First-principles data

Q: What does PBEsol on r2SCAN geometries give for an excess Bi atom in non-crystalline Ru70Ta30 (relaxation started from the biggest holes in the network, averaged over sites) (remark: the same calculation in r2SCAN missed its lab check; a learned potential made the glass; single hops understate the barrier to diffusion)?
A: The energy barrier of the most facile single hop is 1.71 eV.

Task: estimate the optB88-vdW//rev-vdW-DF2 result for the reaction Rh(EtCp)* → Rh* + (EtCp)* on Rh(100) (remark: the same calculation in rev-vdW-DF2 missed its lab check; DFT didn't follow the whole path).
Answer: E_a from the adsorbed reactant 1.07 eV

Task: estimate the PBEsol ΔSCF on r2SCAN+rVV10 geometries result for a surface Zn atom (bonded to 4 O; 2.6 Å below the adsorbate-free surface's top heavy atom) beside the adsorbed product of the step O-BCl2* + H2O → O-BCl(OH)* + HCl (earlier: BCl3 binds at O-H and loses Cl as HCl) on a-InGaZnO4 functionalized with OH at 6.9 groups/nm² (at a coverage of 0.86/nm²) (remark: its lab check passed, but had no case like this; one small patch, and a learned potential made the glass; the surface is metastable, as it has a lower form; its calibration, in a metal, may not carry over; the product may have lower forms).
Answer: Zn 2p3/2 BE (vs. E_vac of the adsorbate-free surface, one-point calibration to experiment) 1025.96 eV

Task: estimate the r2SCAN meta-GGA result for H_i-Vac_O in anatase titanium(IV) oxide (space group I4_1/amd, tetragonal) (charge +1, C2v symmetry, local vibrational mode: the highest of 2) (remark: the H fills the vacancy).
Answer: deuterium isotopic shift Δν in the harmonic approximation (D substituted for the defect H) -343.9 cm^-1 and harmonic isotopic frequency ratio ω_H/ω_D (D substituted for the H atom of the defect) 1.361

Q: What does r2SCAN meta-GGA give for Sc_Hf-C_O in hafnium zirconate (space group Pc, monoclinic) (polar orthorhombic phase, Hf and Zr in alternate (001) planes, charge -1, at a 3-fold site of O, C1 symmetry, atom: the defect's C, with 1 O, 2 Zr, 1 Hf and 1 Sc as neighbours)?
A: The Einstein frequency along the stiffest axis (all other atoms fixed) is 714 cm^-1, the single-atom vibrational frequency along the axis of intermediate stiffness with all other atoms frozen is 638 cm^-1 and the ν̃_E (softest axis, all other atoms fixed) is 488 cm^-1.

Task: estimate the G0W0@ωB97X-D3(BJ)//ωB97X-D3(BJ) result for gaseous ZnHCl (name: chlorohydridozinc).
Answer: negative of the energy of occupied level 1 relative to vacuum, counted from the highest, degenerate levels grouped 11.6 eV

Q: What does rev-vdW-DF2 give for the band of the Si-O stretch of OH bonded to Si (mixed with the motion of the slab's own bonds; the higher in wavenumber of 2 such; 2 modes per cell) at the reacting site after the step O-SiMe3* + HfCl4 → O-HfCl3* + SiMe3Cl (earlier: SiMe3(NMe2) binds at O-H and loses NMe2 as HNMe2) on hydroxylated α-cristobalite SiO2(101) (single silanols, 4.9 OH/nm²) (1.6 nm² surface cell) (remark: such values missed their lab check in r2SCAN+rVV10; the product may have lower forms)?
A: The intensity-weighted band centre (harmonic) is 958 cm^-1.

Task: estimate the r2SCAN+rVV10//rev-vdW-DF2 result for *CHCHCCHCH2CHC → *CCHCH2CHCCHC + *H over Pt(111) (remark: the same calculation in rev-vdW-DF2 missed its lab check).
Answer: E_a from the adsorbed reactant 0.75 eV

Task: estimate the r2SCAN ΔSCF on HSE06 geometries result for an O atom (bonded to 1 H at 1.01 Å, 1 Si at 1.71 Å and 1 Zr at 2.25 Å; bonded to the added H; 0.4 Å into the amorphous SiO2 from the interface) at an O vacancy with added 2 H (charge +4; 0.4 Å into the amorphous SiO2 from the interface) in a stack of Hf0.5Zr0.5O2 (orthorhombic, (100) orientation) on SiO2 (amorphous) (remark: atoms' shifts narrowly missed their lab check; one small model of the interface; the alloy is an ordered stand-in; the passivant doesn't stay bonded at the defect; includes this model's interface dipole).
Answer: ΔBE O 1s vs. the mean reference line in pristine orthorhombic Hf0.5Zr0.5O2 3.61 eV

Q: What does PBEsol on HSE06 geometries give for the Cr_Al defect in wurtzite aluminium nitride (charge -2, spin 5/2, about C3v symmetry, nucleus: Al with 4 N at 1.82 to 1.91 Å, 3.16 Å from the atom with the most spin, mean of 3 alike)?
A: The ²⁷Al quadrupolar coupling constant is -5.43 MHz and the net spin within the atom's Voronoi cell is 0.015 electrons.

Task: estimate the r2SCAN meta-GGA result for an O atom (bonded to 1 Ga and 2 Zn; 1.93 Å from the defect) at an O vacancy (charge +2; the missing O was bonded to 1 In and 3 Zn; nearest metals Zn at 1.9 Å, Zn at 2.4 Å, Zn at 2.4 Å, In at 2.6 Å and Zn at 3.1 Å) in In-Ga-Zn oxide (amorphous, 2:1:2 metal atomic ratio) (remark: not checked against measurements; a learned potential made the glass; without the cell's charged background, about 0.2 eV higher per unit of positive charge; with the core hole its sign may differ).
Answer: initial-state O 1s core-level binding energy shift relative to the O average in the defect-free film -0.17 eV and initial-state oxygen 1s core-electron binding energy minus that of the same atom without the defect -0.10 eV

Task: estimate the HSE06 hybrid DFT result for vacancy-mediated nickel diffusion on the calcium sublattice in calcium difluoride (space group Fm-3m, cubic) (path: the lowest for long-range travel, charge -2) (remark: a rival form or path lies close; not checked against measurements).
Answer: pressure derivative of the migration barrier, dE_m/dP 12.7 Å3

Task: estimate the r2SCAN ΔSCF result for the metal atom (of those within 4 Å) whose 1s level changes most at interstitial H (charge +1) in gallium zinc oxide (amorphous, 1 Ga per 5 Zn) (remark: not checked against measurements; a learned potential made the glass; without the cell's charged background, about 0.2 eV higher per unit of positive charge; some sites include a lasting rearrangement of the glass).
Answer: Ga 2p binding energy minus its mean value in the defect-free film (averaged over 6 Ga sites) 0.32 eV, lowest Ga 2p chemical shift from the mean gallium binding energy in the defect-free film (6 sites where the atom is gallium) -0.18 eV, Ga 2p core-level binding energy shift relative to the Ga average in the defect-free film (maximum over 6 sites where the atom is Ga) 0.66 eV, Zn 2p binding energy minus its mean value in the defect-free film (averaged over 22 Zn sites) 0.19 eV, lowest Zn 2p chemical shift from the mean zinc binding energy in the defect-free film (22 sites where the atom is zinc) -0.48 eV and Zn 2p core-level binding energy shift relative to the Zn average in the defect-free film (maximum over 22 sites where the atom is Zn) 0.86 eV

Task: estimate the r2SCAN meta-GGA result for a Ga atom (bonded to 5 O at 1.84 to 2.18 Å) in amorphous In-Ga oxide (In:Ga = 1:1) (defect-free, quenched sample 8) (remark: such values missed their lab check; a learned potential made the glass).
Answer: ⁷¹Ga C_Q 15.6 MHz and electric-field-gradient (EFG) asymmetry η 0.39

Q: What does ωB97M-V//ωB97X-D3(BJ) give for gaseous VCl3(NEt2) (name: trichloro(diethylamido)vanadium) (remark: not checked against measurements; the double hybrid and the other functionals disagree; the ion is at best metastable)?
A: The adiabatic ionization energy (AIE) is 8.42 eV.

Q: What does r2SCAN+rVV10 give for the reaction OMe* → O* + CH3* (ligand's decomposition on a metal; following MeOH → OMe* + H) on bare Co(0001) (0.84 nm² cell) (remark: not checked against measurements)?
A: The net energy change on reaction, ΔE is -0.24 eV.